Simulation summary

compound	system	theory	remark	highest harmonic frequency from a partial Hessian of the defect atoms only [1/cm]	QTAIM charge of that F atom [e]
substitutional fluorine impurity (F_O) in amorphous InGaZnO4 prepared by melt quenching at 3 K/ps	charge +1, as a fluoride ion, with F bonded to In at 2.21 Å, In at 2.22 Å, In at 2.23 Å	r2SCAN	a learned potential made the glass	354	-0.79